## NaLiHfWO6 in R3
r2SCAN results
theoretical E_gap: 3.15 eV

## Ga5AsSb4 (100) in I-4m2, d_slab = 4.3 Å
revPBE results
E_vac − E_CBM: 3.77 eV